Relaxed structures from a DFT study of a Si vacancy near the interface of HfO2/SiO2 on Si(110)

They can include metastable forms and reference structures, such as a clean host or a free molecule. Learned potentials proposed many of the starting structures, and made any amorphous part.

A periodic cell (H4Hf34O130Si121, charge -4), relaxed in r2SCAN:
289
Lattice="10.8885 0 0 0 11.549 0 -0.6497 0.8591 35.8661" pbc="T T T"
Si 2.42 5.882 0.204
Si 6.741 7.988 0.227
Si 8.012 5.977 0.303
Si 2.453 2.181 0.376
Si 6.773 3.921 0.409
Si 1.151 7.851 0.372
Si 2.48 9.784 0.361
Si 7.968 10.043 0.371
Si 6.535 0.366 0.517
Si 0.567 0.726 0.472
Si 1.1 4.039 0.545
Si 8.188 2.028 0.668
O 1.244 10.793 0.714
Si 3.949 5.964 2.092
Si 5.32 7.913 2.158
Si 9.94 1.582 2.27
Si 3.826 2.134 2.313
Si 5.307 4.012 2.262
Si 9.364 5.915 2.267
Si 10.636 7.953 2.284
Si 3.892 9.803 2.254
Si 9.396 10.035 2.263
Si 5.175 0.209 2.366
Si 10.652 3.901 2.42
Si 0.974 0.333 3.976
Si 8.204 1.947 4.096
Si 6.764 3.917 4.129
Si 2.569 6.011 4.089
Si 6.624 7.853 4.133
Si 8 9.76 4.122
Si 2.42 9.934 4.114
Si 6.665 0.154 4.202
Si 2.491 2.118 4.249
Si 1.216 4.089 4.244
Si 7.99 5.929 4.16
Si 1.173 7.932 4.158
Si 10.757 0.179 6.039
Si 5.349 3.998 6.047
Si 3.949 5.936 6.029
Si 5.241 7.893 6.029
Si 3.87 9.829 6.023
Si 5.279 0.177 6.095
Si 3.945 2.116 6.095
Si 9.384 2.089 6.134
Si 9.36 5.96 6.088
Si 10.725 7.885 6.1
Si 9.355 9.815 6.074
Si 10.728 4.042 6.164
Si 1.23 11.711 7.941
Si 2.585 2.1 8.02
Si 6.646 4.029 8.016
Si 2.603 5.921 8.013
Si 7.987 5.97 7.992
Si 1.237 7.867 8.006
Si 6.602 7.886 7.959
Si 2.592 9.796 8.011
Si 7.989 9.792 8.008
Si 6.63 11.729 8.022
Si 8.006 2.107 8.05
Si 1.215 4.02 8.093
Si -0.177 11.702 9.8
Si 9.412 5.964 9.866
Si -0.127 7.88 9.927
Si 5.264 7.856 9.899
Si 9.363 9.788 9.928
Si 5.277 11.727 9.948
Si 3.897 2.111 9.982
Si 9.406 2.09 9.963
Si -0.156 4.039 10.031
Si 5.319 3.998 9.97
Si 3.93 5.905 9.989
Si 3.924 9.794 9.979
Si 6.715 7.838 11.735
Si 1.137 11.699 11.692
Si 2.386 2.138 11.829
Si 6.85 3.982 11.795
Si 8.099 5.953 11.771
Si 1.253 7.828 11.841
Si 6.672 11.742 11.839
Si 8.129 2.026 11.941
Si 2.531 9.805 11.913
Si 8.042 9.791 11.9
Si 2.57 5.908 11.952
Si 1.039 4.041 12.098
Si 5.377 4.055 13.542
Si 5.152 0.39 13.602
Si 3.832 2.305 13.605
Si 5.397 7.965 13.631
Si 4.097 9.871 13.69
Si -0.099 11.666 13.652
Si 4.077 5.968 13.784
Si 9.298 5.958 13.779
Si -0.066 7.75 13.75
Si 9.499 9.653 13.798
Si 9.272 1.861 14.053
Si 10.475 3.96 14.14
O 1.259 11.801 14.642
H 5.858 0.601 14.87
H 8.312 6.178 14.877
O 6.375 8.324 14.909
O 3.275 2.752 15.134
O 5.615 3.925 15.222
O 0.82 7.788 15.175
O 8.302 1.401 15.335
O 3.494 5.448 15.278
O 8.785 9.287 15.257
O 3.843 9.612 15.317
O 0.271 4.202 15.662
Si 4.083 4.008 15.869
Si 7.303 9.175 15.912
O 6.899 10.738 16.127
Si 1.289 11.507 16.219
O 0.439 10.14 16.403
Si 7.706 0.535 16.589
Si 0.91 8.597 16.562
Si 3.459 9.838 16.847
O 2.744 11.295 16.878
O 0.605 1.157 16.995
Si -0.088 4.464 17.209
O 2.412 8.63 17.168
O 7.206 8.392 17.306
O 9.439 5.337 17.382
O 6.663 1.433 17.453
O 4.001 3.915 17.456
O 8.892 11.607 17.59
O -0.054 7.995 17.682
O 10.466 3.125 18.049
O 1.1 5.218 18.015
O 4.551 9.832 18.038
Si 0.54 1.893 18.411
O 7.083 5.842 18.627
Si 8.667 5.704 18.735
Si 6.566 1.776 19.045
O 1.98 2.296 19.049
O 9.011 7.281 19.182
Hf 6.871 7.885 19.161
Si 10.507 7.959 19.247
O 7.372 3.123 19.375
Hf 3.754 3.591 19.42
Hf 9.168 11.102 19.468
O -0.05 0.958 19.624
O 5.042 2.002 19.552
Si 1.31 5.498 19.625
O 4.778 7.831 19.619
Si 4.23 9.408 19.598
O 7.778 9.576 19.77
O 7.308 0.559 19.878
O 2.884 5.535 19.892
O 0.625 6.943 19.986
O 10.423 9.403 19.978
O 9.019 4.952 20.125
O 2.74 9.744 20.065
O 0.611 4.339 20.51
O 5.074 4.767 20.5
O 5.26 10.046 20.659
Hf 7.015 4.479 20.777
O 6.725 6.684 21.009
Hf 1.68 1.463 21.098
O 3.094 2.889 21.227
Hf 4.472 6.597 21.397
Hf 6.927 10.721 21.515
O 9.052 11.275 21.511
O 3.204 11.944 21.71
Hf 10.126 4.654 21.951
O 3.072 7.952 21.972
O 0.73 11.188 22.015
O 6.401 3.042 22.116
O 9.572 7.41 22.099
Hf 2.499 9.981 22.092
Hf 9.991 9.418 22.222
Hf 4.577 2.017 22.381
O 7.812 9.169 22.507
O 8.108 5.003 22.58
O 5.828 11.917 22.598
O 9.499 2.84 22.681
O 3.381 5.618 22.818
Hf 7.738 7.116 22.794
O 1.086 2.113 22.899
O 0.947 8.785 22.937
O 0.535 5.545 23.036
O 5.603 7.431 23.084
Hf 10.2 0.859 23.268
Hf 1.792 7.007 23.457
O 3.772 10.004 23.74
Hf 7.614 2.871 23.759
O 3.654 3.101 23.905
O 9.767 10.46 23.894
O 8.308 0.985 24
O 5.926 4.817 24.474
Hf 4.859 11.677 24.536
Hf 3.968 4.973 24.619
Hf 4.959 8.542 24.621
O 6.35 10.096 24.618
O 5.995 1.931 24.716
Hf 1.909 2.361 24.825
O 8.318 6.823 24.771
O 3.325 7.19 24.842
O 0.177 1.15 25.074
O 3.079 0.808 25.384
O 1.996 4.378 25.382
O 0.649 6.884 25.391
Hf 8.27 10.61 25.421
O 7.903 3.566 25.65
Hf 7.128 5.499 26.006
O 5.844 7.151 26.042
Hf 9.772 7.435 26.139
O 9.748 9.327 26.092
O 4.503 9.329 26.612
O 8.845 12.08 26.563
Hf 6.344 2.393 26.707
O 3.826 5.527 26.729
O 5.282 11.924 26.671
Hf 1.674 5.757 26.875
O 1.549 2.104 26.974
O 7.362 9.873 27.094
Hf -0.145 12.12 27.115
O 4.324 2.649 27.22
O 8.553 6.216 27.344
O 6.16 4.356 27.376
Hf 3.229 0.857 27.475
Hf 4.428 7.44 27.489
O 1.704 10.893 27.458
O 0.087 4.706 27.619
O 2.422 7.659 27.66
Hf 5.721 10.288 27.919
O -0.123 7.444 28.004
Hf 1.081 9.114 28.322
Hf 4.362 4.272 28.447
O 6.806 1.861 28.537
O 2.414 4.616 28.54
O -0.47 1.804 28.567
O 10.352 10.512 28.578
Hf 1 3.093 28.775
Hf 9.724 5.744 28.992
O 5.325 8.595 28.979
O 4.871 6.148 29.064
O 4.296 11.52 29.071
O 2.595 1.885 29.352
O 7.99 11.438 29.604
O 8.216 4.7 29.773
Si 9.416 10.731 29.89
Si 7.28 1.302 29.961
O 1.681 9.074 30.145
O 0.156 4.451 30.16
O 4.662 3.379 30.335
O 8.997 9.288 30.385
O 9.701 6.871 30.627
Hf 4.08 1.22 30.662
O 8.322 2.276 30.704
Hf 5.296 7.292 30.677
O 6.015 1.024 30.922
O 10.28 11.54 30.989
Si 8.147 3.834 31.129
O 7.162 7.54 31.112
Si 8.71 7.969 31.245
O 3.953 8.503 31.417
O 0.402 2.389 31.581
Si 2.358 8.584 31.551
Si 0.036 3.979 31.719
Si 5.155 4.114 31.748
O 4.758 5.657 31.746
O 6.758 4.007 31.922
O 1.778 7.117 31.918
O 9.38 4.18 32.148
Si -0.247 1.004 32.18
O 3.297 11.828 32.211
O 1.127 4.705 32.659
O 1.967 9.592 32.745
O 4.41 3.117 32.815
O 8.96 8.38 32.785
O 9.384 1.325 33.112
O 0.857 11.907 33.144
Si 1.284 6.249 33.186
Si 2.253 11.112 33.229
O -0.21 6.643 33.608
Si 9.556 7.681 34.101
Si 4.361 3.035 34.463
O 2.271 6.47 34.462
Si 9.1 1.287 34.717
O 2.616 11.059 34.816
O 2.8 3.039 34.897
O 8.402 6.861 34.871
H 5.163 8.734 34.917
O 5.058 1.667 34.981
O 8.151 2.59 34.988
O 5.164 4.359 34.962
O -0.627 8.811 35.008
O 8.321 11.412 34.983
H -0.495 4.768 35.261

A periodic cell (H4Hf34O130Si121, charge -3, net moment 1 μB), relaxed in r2SCAN:
289
Lattice="10.8885 0 0 0 11.549 0 -0.6497 0.8591 35.8661" pbc="T T T"
Si 2.38 5.843 0.217
Si 8.037 5.981 0.304
Si 6.783 7.986 0.306
Si 2.596 9.839 0.321
Si 6.842 3.915 0.433
Si 1.175 7.911 0.369
Si 2.636 2.101 0.485
Si 8.02 10.029 0.493
Si 6.567 0.346 0.607
Si 1.118 3.895 0.555
Si 8.213 1.997 0.752
Si 1.351 0.181 0.929
Si 3.926 5.956 2.09
Si 5.324 7.879 2.18
Si 5.353 4.067 2.275
Si 9.348 5.962 2.273
Si 10.675 7.925 2.299
Si 3.912 9.757 2.255
Si 5.163 0.197 2.411
Si 3.938 2.192 2.397
Si 10.655 4.014 2.448
Si 9.53 10.005 2.386
Si 9.655 1.915 2.611
Si 0.693 0.244 3.359
Si 2.358 9.946 4.037
Si 2.357 2.022 4.123
Si 2.566 5.988 4.105
Si 6.613 7.874 4.147
Si 6.639 0.166 4.232
Si 7.981 2.112 4.24
Si 6.651 4.057 4.218
Si 7.996 5.976 4.197
Si 1.194 7.906 4.168
Si 7.993 9.78 4.152
Si 1.219 4.075 4.26
Si 10.684 0.188 5.782
Si 3.812 2.089 6.02
Si 5.199 7.921 6.024
Si 3.8 9.845 5.982
Si 5.211 0.185 6.093
Si 5.207 4.015 6.076
Si 3.891 5.97 6.065
Si 9.353 5.975 6.112
Si 10.713 7.9 6.096
Si 9.326 9.822 6.089
Si 9.337 2.099 6.151
Si 10.7 4.042 6.163
Si 1.145 11.728 7.78
Si 2.523 2.093 7.986
Si 6.579 4.023 8.001
Si 2.54 5.949 8.029
Si 7.927 5.971 7.98
Si 1.192 7.895 8.012
Si 6.552 7.896 7.955
Si 2.531 9.828 7.972
Si 7.937 9.803 8.005
Si 6.575 11.739 8.014
Si 7.956 2.113 8.06
Si 1.178 4.027 8.088
Si 10.672 11.714 9.713
Si 9.358 5.973 9.855
Si 5.21 7.874 9.894
Si 10.703 7.897 9.917
Si 9.312 9.809 9.917
Si 5.232 11.737 9.944
Si 3.842 2.11 9.954
Si 9.364 2.096 9.96
Si 5.265 4.003 9.959
Si 10.687 4.051 10.018
Si 3.882 5.915 9.992
Si 3.863 9.817 9.952
Si 1.083 11.712 11.639
Si 6.672 7.856 11.727
Si 2.341 2.144 11.806
Si 6.806 3.99 11.779
Si 8.052 5.965 11.764
Si 1.203 7.842 11.827
Si 6.624 11.751 11.836
Si 8.082 2.032 11.94
Si 2.478 9.822 11.894
Si 7.999 9.809 11.893
Si 2.518 5.921 11.957
Si 0.998 4.049 12.083
Si 5.333 4.06 13.521
Si 5.105 0.397 13.599
Si 3.785 2.309 13.586
Si 5.359 7.979 13.628
Si -0.143 11.679 13.622
Si -0.108 7.763 13.739
Si 4.047 9.879 13.678
Si 4.036 5.975 13.784
Si 9.255 5.968 13.772
Si 9.457 9.665 13.787
Si 9.224 1.869 14.052
Si 10.436 3.969 14.129
O 1.216 11.817 14.615
H 5.802 0.606 14.873
H 8.276 6.19 14.877
O 6.329 8.34 14.912
O 3.237 2.757 15.121
O 5.587 3.917 15.199
O 0.785 7.797 15.162
O 8.263 1.417 15.348
O 3.474 5.452 15.287
O 8.744 9.309 15.25
O 3.793 9.611 15.306
O 0.238 4.199 15.65
Si 4.061 4.002 15.851
Si 7.266 9.191 15.906
O 6.858 10.751 16.136
Si 1.256 11.518 16.191
O 0.406 10.152 16.381
Si 0.875 8.61 16.545
Si 7.663 0.548 16.597
Si 3.42 9.847 16.838
O 2.71 11.307 16.858
O 0.576 1.162 16.983
Si -0.109 4.464 17.197
O 2.37 8.643 17.17
O 7.18 8.406 17.305
O 4.003 3.891 17.444
O 9.421 5.339 17.376
O 6.614 1.427 17.481
O 8.854 11.621 17.599
O -0.092 8.009 17.665
O 1.085 5.219 17.995
O 4.511 9.841 18.034
O 10.454 3.131 18.052
Si 0.528 1.895 18.401
O 7.067 5.843 18.634
Si 8.654 5.709 18.729
O 1.971 2.289 19.042
Si 6.549 1.776 19.073
O 8.995 7.285 19.18
Hf 6.862 7.892 19.153
Si 10.492 7.965 19.233
O 7.354 3.129 19.371
Hf 3.729 3.609 19.394
Hf 9.164 11.107 19.464
O -0.056 0.959 19.621
O 5.037 2.006 19.644
Si 1.294 5.502 19.602
O 4.771 7.842 19.626
Si 4.22 9.419 19.597
O 7.767 9.581 19.779
O 7.309 0.569 19.902
O 2.87 5.527 19.868
O 0.617 6.949 19.965
O 10.412 9.403 19.975
O 9.007 4.956 20.12
O 2.735 9.751 20.088
O 0.599 4.344 20.494
O 5.058 4.765 20.498
O 5.256 10.065 20.649
Hf 7.006 4.492 20.764
O 6.717 6.684 21.013
Hf 1.664 1.449 21.094
O 3.073 2.894 21.207
Hf 4.482 6.601 21.4
Hf 6.932 10.712 21.512
O 9.052 11.267 21.513
O 3.202 11.956 21.743
Hf 10.122 4.657 21.938
O 3.082 7.947 21.991
O 0.733 11.179 22.009
O 6.387 3.042 22.11
O 9.57 7.399 22.096
Hf 2.501 9.972 22.11
Hf 9.995 9.407 22.218
Hf 4.582 2.033 22.277
O 7.808 9.162 22.514
O 8.097 4.993 22.576
O 5.815 11.922 22.593
O 9.492 2.845 22.671
O 3.396 5.597 22.814
Hf 7.739 7.108 22.802
O 1.068 2.117 22.88
O 0.949 8.772 22.943
O 0.542 5.532 23.024
O 5.609 7.412 23.093
Hf 10.185 0.855 23.262
Hf 1.795 6.987 23.462
O 3.796 10.01 23.743
Hf 7.622 2.898 23.755
O 3.676 3.039 23.861
O 9.764 10.45 23.891
O 8.307 0.997 23.992
O 5.953 4.77 24.474
Hf 4.946 11.685 24.535
Hf 3.991 4.926 24.599
Hf 4.939 8.52 24.62
O 6.341 10.099 24.63
O 6.026 1.921 24.736
Hf 1.906 2.342 24.81
O 8.333 6.809 24.774
O 3.337 7.16 24.841
O 0.191 1.128 25.059
O 3.126 0.807 25.323
O 2.026 4.345 25.355
O 0.664 6.85 25.386
Hf 8.295 10.577 25.439
O 7.937 3.55 25.652
Hf 7.148 5.482 26.018
O 5.86 7.121 26.031
Hf 9.795 7.411 26.146
O 9.791 9.309 26.1
O 4.514 9.29 26.607
O 5.313 11.878 26.646
O 8.869 12.051 26.559
Hf 6.401 2.37 26.725
O 3.858 5.478 26.71
O 1.58 2.074 26.946
Hf 1.705 5.724 26.866
O 7.385 9.822 27.089
Hf -0.113 12.088 27.111
O 4.376 2.609 27.22
O 8.581 6.183 27.346
Hf 3.258 0.825 27.439
O 6.199 4.324 27.392
O 1.736 10.864 27.418
Hf 4.449 7.393 27.485
O 0.122 4.671 27.615
O 2.445 7.613 27.635
Hf 5.737 10.239 27.915
O -0.099 7.41 28.001
Hf 1.105 9.079 28.299
O 6.862 1.796 28.537
Hf 4.39 4.228 28.455
O 2.446 4.586 28.528
O -0.435 1.776 28.555
O -0.475 10.509 28.598
Hf 1.033 3.063 28.768
Hf 9.755 5.695 28.999
O 5.347 8.552 28.967
O 4.321 11.48 29.031
O 4.895 6.106 29.058
O 2.631 1.85 29.314
O 8.047 11.38 29.63
O 8.256 4.63 29.758
Si 9.483 10.695 29.923
Si 7.326 1.241 29.97
O 1.721 8.997 30.108
O 0.191 4.389 30.169
O 4.683 3.335 30.346
O 9.1 9.226 30.368
Hf 4.115 1.173 30.63
O 9.726 6.802 30.639
O 8.357 2.217 30.726
Hf 5.331 7.247 30.676
O 6.044 0.963 30.905
O 10.317 11.498 31.047
Si 8.183 3.781 31.127
O 7.199 7.528 31.084
Si 8.754 7.929 31.242
O 3.979 8.45 31.404
Si 2.382 8.522 31.529
O 0.423 2.341 31.632
Si 0.064 3.931 31.738
O 4.801 5.615 31.743
Si 5.19 4.069 31.761
O 6.793 3.965 31.913
O 1.809 7.061 31.921
O 9.405 4.14 32.151
O 3.337 11.763 32.15
Si -0.195 0.952 32.251
O 1.142 4.671 32.678
O 1.964 9.551 32.688
O 4.474 3.079 32.848
O 8.988 8.353 32.779
O 9.448 1.253 33.21
Si 1.303 6.216 33.202
Si 2.322 11.046 33.2
O 0.94 11.873 33.186
O -0.185 6.63 33.629
Si 9.594 7.688 34.108
Si 4.449 3.004 34.498
O 2.275 6.434 34.488
O 2.791 10.931 34.745
Si 9.05 1.147 34.775
O 2.895 3.016 34.946
O 8.446 6.876 34.894
O 5.159 1.644 35.028
O 5.25 4.333 34.985
O -0.591 8.842 34.989
H 5.263 8.882 34.953
O 8.19 11.329 34.963
O 8.243 2.51 35.121
H -0.44 4.597 35.247
O -0.582 1.098 35.765

A periodic cell (H4Hf34O130Si121, charge -3, net moment 1 μB), relaxed in r2SCAN:
289
Lattice="10.8885 0 0 0 11.549 0 -0.6497 0.8591 35.8661" pbc="T T T"
Si 2.421 5.876 0.2
Si 6.74 7.978 0.22
Si 8.01 5.967 0.295
Si 2.45 2.172 0.371
Si 6.768 3.912 0.398
Si 1.151 7.843 0.367
Si 2.48 9.775 0.357
Si 7.968 10.032 0.362
Si 6.534 0.353 0.509
Si 0.564 0.716 0.47
Si 1.1 4.033 0.536
Si 8.181 2.019 0.654
O 1.245 10.786 0.709
Si 3.949 5.954 2.087
Si 5.32 7.902 2.153
Si 9.93 1.583 2.259
Si 3.824 2.123 2.308
Si 5.305 4.001 2.255
Si 9.361 5.907 2.261
Si 10.634 7.944 2.278
Si 3.891 9.792 2.251
Si 9.395 10.026 2.257
Si 5.173 0.199 2.359
Si 10.651 3.895 2.412
Si 0.974 0.316 3.972
Si 8.202 1.938 4.091
Si 6.762 3.908 4.122
Si 2.566 6 4.084
Si 6.622 7.844 4.129
Si 7.999 9.75 4.115
Si 2.42 9.922 4.112
Si 6.664 0.144 4.195
Si 2.488 2.105 4.243
Si 1.214 4.077 4.238
Si 7.987 5.921 4.154
Si 1.171 7.921 4.153
Si 10.755 0.168 6.037
Si 5.347 3.989 6.041
Si 3.946 5.927 6.025
Si 5.239 7.885 6.027
Si 3.869 9.82 6.021
Si 5.279 0.17 6.088
Si 3.943 2.107 6.09
Si 9.382 2.079 6.131
Si 9.357 5.951 6.084
Si 10.723 7.876 6.095
Si 9.351 9.805 6.07
Si 10.726 4.034 6.158
Si 1.227 11.705 7.94
Si 2.583 2.095 8.016
Si 8.003 2.103 8.049
Si 6.644 4.024 8.011
Si 2.599 5.917 8.009
Si 7.984 5.965 7.99
Si 1.236 7.863 8.001
Si 6.596 7.877 7.961
Si 2.59 9.792 8.009
Si 7.984 9.785 8.006
Si 6.629 11.724 8.017
Si 1.214 4.014 8.086
Si -0.177 11.703 9.803
Si 9.411 5.967 9.863
Si -0.125 7.882 9.923
Si 5.26 7.857 9.905
Si 9.361 9.787 9.925
Si 5.278 11.726 9.944
Si 3.895 2.108 9.98
Si 9.406 2.092 9.963
Si -0.156 4.042 10.025
Si 5.317 3.998 9.965
Si 3.923 5.902 9.989
Si 3.919 9.796 9.981
Si 6.713 7.843 11.741
Si 1.131 11.706 11.701
Si 2.386 2.141 11.829
Si 6.851 3.989 11.79
Si 8.101 5.96 11.771
Si 1.25 7.836 11.844
Si 6.674 11.744 11.833
Si 8.125 2.03 11.944
Si 2.527 9.813 11.921
Si 8.043 9.794 11.9
Si 2.563 5.912 11.959
Si 1.04 4.044 12.095
Si 5.38 4.061 13.537
Si 5.156 0.397 13.595
Si 3.835 2.309 13.6
Si 5.397 7.974 13.641
Si 4.096 9.881 13.697
Si -0.108 11.677 13.663
Si 4.077 5.971 13.789
Si 9.297 5.967 13.781
Si -0.067 7.762 13.756
Si 9.494 9.662 13.804
Si 9.258 1.87 14.066
Si 10.472 3.969 14.141
O 1.249 11.814 14.655
H 5.863 0.613 14.862
H 8.311 6.187 14.879
O 6.368 8.331 14.924
O 3.283 2.752 15.134
O 5.625 3.925 15.217
O 0.82 7.8 15.182
O 3.503 5.449 15.287
O 8.778 9.304 15.264
O 3.847 9.638 15.329
O 8.289 1.428 15.359
O 0.265 4.206 15.666
Si 4.095 4.006 15.861
Si 7.297 9.193 15.917
O 6.888 10.755 16.135
Si 1.28 11.517 16.23
O 0.433 10.149 16.418
Si 7.684 0.555 16.605
Si 0.912 8.608 16.569
Si 3.457 9.858 16.858
O 2.734 11.311 16.894
O 0.589 1.163 17.009
Si -0.098 4.473 17.209
O 2.414 8.645 17.176
O 7.202 8.419 17.319
O 9.431 5.351 17.38
O 6.629 1.433 17.483
O 4.022 3.906 17.453
O 8.869 11.628 17.61
O -0.047 8 17.691
O 1.091 5.225 18.017
O 10.456 3.139 18.058
O 4.545 9.856 18.056
Si 0.531 1.907 18.419
O 7.075 5.855 18.64
Si 8.663 5.724 18.732
Si 6.555 1.787 19.075
O 1.975 2.306 19.056
O 9.004 7.3 19.181
Hf 6.867 7.905 19.166
Si 10.504 7.971 19.253
O 7.362 3.138 19.378
Hf 3.738 3.619 19.402
Hf 9.168 11.116 19.478
O -0.056 0.977 19.641
O 5.041 2.019 19.635
Si 1.297 5.505 19.625
O 4.773 7.853 19.637
Si 4.228 9.432 19.614
O 7.77 9.591 19.8
O 7.308 0.577 19.908
O 2.873 5.54 19.887
O 0.613 6.947 19.998
O 10.419 9.414 19.986
O 9.015 4.971 20.124
O 2.74 9.772 20.09
O 0.605 4.34 20.511
O 5.063 4.781 20.501
O 5.257 10.071 20.677
Hf 7.01 4.507 20.765
O 6.719 6.7 21.017
Hf 1.666 1.474 21.109
O 3.085 2.911 21.219
Hf 4.476 6.614 21.407
Hf 6.93 10.733 21.53
O 9.053 11.284 21.523
O 3.201 11.976 21.758
Hf 10.119 4.669 21.946
O 3.077 7.965 21.992
O 0.733 11.202 22.017
O 6.385 3.057 22.113
O 9.565 7.423 22.103
Hf 2.498 9.992 22.113
Hf 9.992 9.428 22.232
Hf 4.58 2.052 22.306
O 7.807 9.186 22.54
O 8.094 5.009 22.578
O 5.804 11.936 22.606
O 9.486 2.861 22.68
O 3.385 5.616 22.822
Hf 7.735 7.126 22.804
O 1.063 2.142 22.892
O 0.947 8.794 22.948
O 0.533 5.552 23.03
O 5.604 7.433 23.096
Hf 10.181 0.875 23.267
Hf 1.787 7.008 23.465
Hf 7.615 2.911 23.758
O 3.782 10.027 23.752
O 3.662 3.061 23.879
O 9.769 10.478 23.901
O 8.295 1.01 23.987
O 5.933 4.792 24.477
Hf 3.973 4.95 24.611
Hf 4.931 8.537 24.625
O 6.325 10.121 24.636
Hf 4.921 11.698 24.55
O 6.007 1.938 24.731
Hf 1.893 2.368 24.826
O 8.322 6.813 24.772
O 3.328 7.186 24.844
O 0.176 1.16 25.068
O 3.103 0.824 25.337
O 2.009 4.371 25.367
O 0.659 6.876 25.386
Hf 8.275 10.599 25.435
O 7.916 3.567 25.654
Hf 7.13 5.504 26.016
O 5.847 7.147 26.035
Hf 9.781 7.422 26.142
O 9.747 9.312 26.083
O 4.503 9.321 26.613
O 8.853 12.073 26.555
Hf 6.371 2.397 26.721
O 3.837 5.513 26.717
O 5.291 11.908 26.656
Hf 1.684 5.752 26.878
O 1.562 2.1 26.96
O 7.364 9.862 27.096
Hf -0.134 12.116 27.111
O 4.346 2.642 27.211
O 8.559 6.21 27.344
O 6.177 4.351 27.389
O 1.714 10.891 27.438
Hf 3.239 0.854 27.458
Hf 4.433 7.427 27.49
O 0.099 4.699 27.613
O 2.429 7.646 27.655
Hf 5.722 10.275 27.93
O -0.112 7.437 27.999
Hf 1.089 9.109 28.317
O 6.815 1.832 28.537
Hf 4.37 4.26 28.451
O 2.423 4.607 28.532
O -0.462 1.803 28.554
O 10.364 10.511 28.566
Hf 1.008 3.088 28.78
Hf 9.73 5.73 28.997
O 5.329 8.583 28.974
O 4.872 6.137 29.061
O 4.301 11.515 29.052
O 2.607 1.875 29.331
O 7.997 11.412 29.606
O 8.227 4.675 29.765
Si 9.432 10.718 29.887
Si 7.287 1.276 29.966
O 1.692 9.067 30.135
O 0.167 4.445 30.156
O 4.669 3.365 30.33
O 9.036 9.267 30.374
O 9.703 6.85 30.628
Hf 4.084 1.21 30.66
O 8.327 2.255 30.702
Hf 5.3 7.277 30.681
O 6.016 0.999 30.918
O 10.293 11.535 30.979
Si 8.154 3.813 31.126
O 7.168 7.541 31.091
Si 8.719 7.959 31.242
O 3.959 8.493 31.41
Si 2.363 8.575 31.547
O 0.412 2.38 31.565
Si 0.045 3.97 31.718
Si 5.162 4.098 31.75
O 4.768 5.642 31.742
O 6.764 3.989 31.916
O 1.783 7.108 31.91
O 9.388 4.165 32.141
Si -0.237 0.997 32.176
O 3.302 11.815 32.201
O 1.134 4.698 32.655
O 1.97 9.585 32.736
O 4.41 3.098 32.807
O 8.956 8.37 32.781
O 9.393 1.318 33.106
O 0.867 11.904 33.139
Si 1.286 6.244 33.181
Si 2.259 11.103 33.227
O -0.21 6.636 33.595
Si 9.556 7.671 34.097
Si 4.356 3.02 34.459
O 2.272 6.467 34.456
Si 9.099 1.277 34.711
O 2.62 11.047 34.812
O 2.795 3.024 34.889
O 8.404 6.85 34.867
H 5.159 8.726 34.912
O 5.053 1.653 34.974
O 8.149 2.58 34.977
O 5.157 4.348 34.952
O -0.625 8.801 35.002
O 8.32 11.401 34.973
H -0.495 4.762 35.253
